Q: What does r2SCAN ΔSCF give for the $\mathrm{O_{N}}$-$\mathrm{B_{N}}$ complex in h-boron nitride (at the measured lattice, charge -1, atom: B with 4 B at 1.54 to 1.94 Å, part of the defect) (remark: such values missed their lab check, which had only other elements)?
A: The B 1s binding energy shift with respect to the pristine bulk is -7.49 eV, the initial-state contribution to the B 1s core-level shift relative to the perfect crystal is -6.69 eV and the core-hole screening component of the boron 1s XPS chemical shift vs. the defect-free crystal is -0.80 eV.

Q: What does r2SCAN ΔSCF give for the $\mathrm{H_{i}}$-$\mathrm{As_{B}}$ complex in cubic boron arsenide (charge +1, atom: B with 4 As at 2.06 to 2.08 Å, 3.4 Å from the defect) (remark: such values missed their lab check, which had only other elements; one k-point can split like atoms by about 0.3 eV)?
A: The B 1s binding energy shift with respect to the pristine bulk is 0.48 eV, the initial-state contribution to the B 1s core-level shift relative to the perfect crystal is 0.49 eV and the core-hole screening component of the boron 1s XPS chemical shift vs. the defect-free crystal is -0.01 eV.